{"compound": "MgNiC2O6", "space_group": "#148", "method": "LAK", "calculated band gap [eV]": 3.46}
{"compound": "Mn5Au3", "space_group": "P4/mmm", "method": "DFT-PBEsol", "remark": "not the ground state", "transverse elastic wave velocity in the polycrystal [km s⁻¹]": 2.123, "θD^el [K]": 289.0}